With DFT (PBEsol), we obtain for C_N (next to 1 Al and 3 Ga) in ordered Ga0.5Al0.5N (R3m, #160) (1-in-16 replacement) a substitution energy E_sub of 3.91 eV. With rev-vdW-DF2, we obtain for Al_Zn in Mg2ZnBN3 (P6_3/mmc, #194) (1-in-6 replacement) (remark: doubtful: it includes the strain energy of another functional's geometry) a substitution energy E_sub of -0.79 eV. With r2SCAN+SOC, we obtain for Ag_In (next to 12 Cu, 3 Hf and 1 In) in HfCu8In3 (Cm, #8) (1-in-9 replacement) (remark: doubtful: it includes the strain energy of another functional's geometry) a substitution energy E_sub of -0.07 eV. Calculations on Ag_Ni in NiZnAs (F-43m, #216) (1-in-8 replacement) with SCAN (remark: doubtful: it includes the strain energy of another functional's geometry) yield a substitution energy E_sub of 1.21 eV. Calculations on Sn_In (site 3 of 5) in In5N3P2 (Cm, #8) (1-in-15 replacement) with AM05 (remark: doubtful: it includes the strain energy of another functional's geometry) yield a substitution energy E_sub of 0.23 eV. With DFT (PBEsol), we obtain for Nb_Pt in Ba4PtO6 (R-3c, #167) (1-in-4 replacement) a substitution energy E_sub of -5.61 eV. Calculations on Rh_Co (site 2 of 3) in La2Co5B4 (Fmmm, #69) (1-in-15 replacement) with r2SCAN meta-GGA yield a substitution energy E_sub of -0.68 eV. With HSE06 hybrid DFT, we obtain for B substituting for C in Si11C (P3m1) (1 in 4) (remark: doubtful: it includes the strain energy of another functional's geometry) a substitution energy E_sub of -0.98 eV.